a shorted capacitor of polar (Pca21) Hf0.5Zr0.5O2 (001) between W(110) electrodes, 8 cation planes thick, ordered alloy, bcc W strained to fit the film, abrupt single-domain model, polarization counted from cubic fluorite, with Hf in place of all the outermost cations at its top interface
functional: LDA on r2SCAN+rVV10 geometries
remark: not checked against measurements; such voltages were far off in lab checks, mostly with the wrong sign
top-minus-bottom electron barrier asymmetry at D = 0, expressed as a voltage: -0.05 V

a shorted capacitor of wurtzite Al0.67Sc0.33N (0001) between Ti-ended TiN(111) electrodes, 8 cation planes thick, ordered alloy with zigzag chains of the rarer cation, rock-salt TiN strained to fit the film, abrupt single-domain model, with 1/3 H added for each outermost cation at its top interface
functional: RPBE on r2SCAN+rVV10 geometries
remark: not checked against measurements; the electrode is strained by up to 5.6%; such voltages were far off in lab checks, mostly with the wrong sign
top-minus-bottom electron barrier asymmetry at D = 0, expressed as a voltage: -0.11 V

short-circuited Pt(111)/wurtzite AlN(0001)/Pt(111) capacitor, 8 cation planes thick, fcc Pt strained to fit the film, abrupt single-domain model, with 1 N removed and 1 O added for each outermost cation at its top interface
functional: TASK on r2SCAN+rVV10 geometries
remark: not checked against measurements; an electrode reconstructed; such voltages were far off in lab checks, mostly with the wrong sign
top-minus-bottom electron barrier asymmetry at D = 0, expressed as a voltage: -2.03 V

(001)-oriented polar orthorhombic Hf0.5Zr0.5O2 (space group Pca2_1) between short-circuited titanium-terminated TiN(111) electrodes, 8 cation planes thick, ordered alloy, rock-salt TiN strained to fit the film, single domain, polarization counted from cubic fluorite, with Sn in place of all the outermost cations at its top interface
functional: PBEsol on r2SCAN+rVV10 geometries
remark: not checked against measurements; an interface reacted; such voltages were far off in lab checks, mostly with the wrong sign
top-minus-bottom electron barrier asymmetry at D = 0, expressed as a voltage: 1.53 V

(001)-oriented polar orthorhombic HfO2 (space group Pca2_1) between short-circuited titanium-terminated TiN(111) electrodes, 8 cation planes thick, rock-salt TiN strained to fit the film, abrupt single-domain model, polarization counted from cubic fluorite, with 1/2 O added for each outermost cation at its top interface
functional: TASK on r2SCAN+rVV10 geometries
remark: not checked against measurements; such voltages were far off in lab checks, mostly with the wrong sign
top-minus-bottom electron barrier asymmetry at D = 0, expressed as a voltage: -0.33 V

short-circuited Ru(0001)/wurtzite Al0.67Sc0.33N(0001)/Ru(0001) capacitor, 8 cation planes thick, ordered alloy with zigzag chains of the rarer cation, hcp Ru strained to fit the film, abrupt single-domain model, with 1/3 N added for each outermost cation at its top interface
functional: RPBE on r2SCAN+rVV10 geometries
remark: not checked against measurements; such voltages were far off in lab checks, mostly with the wrong sign
top-minus-bottom electron barrier asymmetry at D = 0, expressed as a voltage: 0.37 V

MFM capacitor at V = 0 (film: Pca21 ZrO2 (001), both electrodes: W (110)), 8 cation planes thick, bcc W strained to fit the film, abrupt single-domain model, polarization counted from cubic fluorite, with 1/2 N added for each outermost cation at its top interface
functional: r2SCAN+rVV10
remark: not checked against measurements; such voltages were far off in lab checks, mostly with the wrong sign
top-minus-bottom electron barrier asymmetry at D = 0, expressed as a voltage: -0.23 V

short-circuited Mo(110)/wurtzite Al0.67Sc0.33N(0001)/Mo(110) capacitor, 8 cation planes thick, ordered alloy with zigzag chains of the rarer cation, bcc Mo strained to fit the film, single domain, with 1/3 F added for each outermost cation at its top interface
functional: r2SCAN+rVV10
remark: not checked against measurements; an interface reacted; such voltages were far off in lab checks, mostly with the wrong sign
top-minus-bottom electron barrier asymmetry at D = 0, expressed as a voltage: 0.03 V